DFT results

r2SCAN+rVV10 gives a surface Mg atom (bonded to 5 O, and to S of the adsorbate; 0.1 Å above the adsorbate-free surface's top heavy atom) beside reacted H2S (split into SH (on Mg) and H (on O)) on bare (100) face of MgO (at a coverage of 0.71/nm²) (remark: other products may be lower) a shortest bond length Mg-O of 2.01 Å, a longest bond length Mg-O of 2.35 Å and a bond length Mg-S (to the adsorbate) of 2.57 Å.